crystal; symmetry; case; method; remark; result
one N atom replacing one O atom in amorphous Ga-Zn oxide (Ga:Zn atomic ratio 5:1); -; O site, originally CN = 3 with r(O–Ga) = 1.84, 1.86, 2.01 Å; HISS; "a learned potential made the glass; not checked against measurements, and a related check on crystals missed; a single hole may be bound too weakly; one site in one model; may include the glass's own relaxation"; "trap depth Ec − Et (0/−1) 1.45 eV; acceptor ionization energy (0/−1) 3.09 eV"
zinc-blende GaAs; -; (Ga_As + V_As) complex, μ_tot(q = -2) = 1 μB, μ_tot(q = -3) = 0 μB, q = -2 in a metastable atomic configuration; DFT-r2SCAN; "one charge is never the lowest (negative U); the same atoms are lower as another defect; such energies were too low in their lab check"; "E_abs for electron photoemission to the conduction band from q = -3 (vertical) 0.29 eV; Eem for hole capture at q = -3 (vertical, if radiative) 0.66 eV; Franck-Condon photoionization energy for hole release from charge -2 0.94 eV"
bare (111) slab of bixbyite-phase In₂O₃; -; "surface O atom (bonded to 2 In, and to Ti of the adsorbate; 0.1 Å below the adsorbate-free surface's top heavy atom) beside reacted TiCl4 (split into Cl3Ti (on In and O) and Cl (on In)), 0.56 nm⁻² coverage"; r2SCAN ΔSCF on r2SCAN+rVV10 geometries; "its lab check passed, but had no case like this; other products may be lower"; "BE(O 1s) relative to E_vac of the surface prior to adsorption (single-line experimental calibration) 535.57 eV; O 1s relative binding energy (substrate line set to zero) 0.63 eV; initial-state term of ΔEB(O 1s) relative to the substrate line 0.61 eV; final-state contribution to the O 1s core-level shift relative to the substrate peak 0.02 eV"
wurtzite AlN; P63mc; Ga on Al's site next to interstitial N, in its lowest form at each charge; DFT-r2SCAN; not checked against measurements; "V_rel (q = +2, EF = VBM) 14.5 Å³; relaxation volume in charge state +2 with the Fermi level at the conduction band minimum 28.0 Å³; sensitivity of the defect formation energy to biaxial tensile strain in the (001) plane, charge state +2, electron chemical potential at the VBM -48 meV/%; strain derivative of the defect formation energy for uniaxial stress along [100] (tensile strain positive), charge state +2, EF at the VBM, minimum over defect orientations -27 meV/%; upper limit over orientations of the formation energy vs. tensile strain slope, uniaxial stress along [100], charge +2, Fermi energy at the valence band edge -6 meV/%"
the aqueous cleavage of the Si-H bond of Si(SiH3)3-H (a cluster model of silicon) by F⁻; -; no further explicit waters, etchant at 1 mol/L, associative path; ωB97M-V/SMD//B3LYP-D4; "this method missed its lab check; with so few waters the separated reactants lie too high, so the etchant seems too reactive"; "Gibbs free energy of the reactant complex relative to the separated reactants at 25 °C -3.4 kJ/mol; G(adduct intermediate) − G(separated reactants) at 25 °C -25.5 kJ/mol; G_rel of the product complex (25 °C, reference: infinitely separated reactants) 71.1 kJ/mol"
ZrHfO₄; Pc; (Ga_Hf + Ta_Hf) complex, polar orthorhombic phase, Hf and Zr in alternate (001) planes, charge -1, spin 1/2, about C1 symmetry, nucleus: Zr with 7 O at 2.08 to 2.29 Å, 3.39 Å from the atom with the most spin; PBEsol on HSE06 geometries; "hardly checked against measurements for such a metal; the isotropic part is numerically unsure by about 3 MHz; the isotropic part lacks core polarization"; isotropic component of the ⁹¹Zr hyperfine tensor -3.06 MHz
zinc-blende CdTe; -; V_Te, net spin moment: 1 μB for charge +1, 0 μB for charge 0; DD-r2SCAN; "one charge is never the lowest (negative U); one vibration describes it poorly; such barriers missed their lab check, and real ones can be far lower"; "ΔEb for electron capture, q = +1 (classical, from potential energy curves along the configuration coordinate) 0.03 eV; activation barrier for capture of an electron at charge +1, Marcus model 0.00 eV; activation barrier for capture of a hole at charge 0, Marcus model 0.01 eV"
amorphous SiO_x (x = 1.5) in a supercell of composition Si₄₄O₆₆; -; one N2 molecule, at one cell's bottleneck, in a ring of 10 Si and 9 O atoms, centred 2.48 Å from the nearest atom of the undisturbed glass, closest contact N to O 2.71 Å; r2SCAN on r2SCAN+rVV10 geometries; "not checked against measurements; the glass is a bond-switching model"; "ETS − E_gas for permeation (TS: highest point of the easiest path through the glass, gas: free-gas reference state) 0.38 eV; diffusion barrier (highest point on the lowest-barrier path through the glass, relative to the lowest-energy site) 0.44 eV"